Calculated properties

OH-terminated amorphous HfO2 (6.7 OH nm⁻²), ZrCl4 adsorbed on a full inhibitor layer of butanethiol (bound by BuSH + OH* → C4H9S* + H2O; 3.3 per nm²), 1.19 nm² slab cell, gas phase at 10 Pa
functional: transition-state theory on r2SCAN+rVV10
remark: not checked against measurements; one patch of a glass that a learned potential made; with estimated vibrations
log10 of the equilibrium fractional coverage by the intact molecule, ignoring reactions (250 °C): -0.2

pristine W(110), reaction Hf(NMe2)4 → Hf(NMe2)3* + NMe2* (Hf(NMe2)4 = tetrakis(dimethylamido)hafnium) at a full inhibitor layer of butylsilane (bound by SiH3(nBu) → SiC4H11* + ½ H2; 4.7 per nm²), 1.48 nm² slab cell, gas phase at 10 Pa
functional: transition-state theory on rev-vdW-DF2//r2SCAN+rVV10
remark: not checked against measurements; from a constrained structure, not a true saddle; with estimated vibrations
log10 of the rate constant of the reaction from the adsorbed state in s⁻¹ (250 °C): -49.9